Calculated properties

formula	system	method	silicon height increase Δh at 41.48 fs [angstrom]	silicon height increase Δh at 52.23 fs [angstrom]	silicon height increase Δh at 64.78 fs [angstrom]	silicon height increase Δh at 81.27 fs [angstrom]	silicon height increase Δh at 99.15 fs [angstrom]
(10-10) facet of β-Si3N4, bare before replacement of 2 N by 3 O at 3.0 nm⁻²	recoil ejection of Si from the surface, Si given 21.42 eV along the outward surface normal, 2 Si-N and 2 Si-O bonds to the rest of the surface, Δz = 0.88 Å below the highest atom, 1.32 nm² cell, 0 K, single run	r2SCAN molecular dynamics	3.55	4.06	4.54	5.07	5.57